DFT results

formula & symmetry & method & remark & mixing energy relative to Hf$_2$ZrSnSe$_8$ and Hf$_2$ZrSnS$_8$ in the C2/m structure [meV per atom] \\
\hline
Hf$_2$ZrSnSe$_6$S$_2$ & #5 & HSE06 hybrid DFT & doubtful: it includes the strain energy of another functional's geometry & 3.185 \\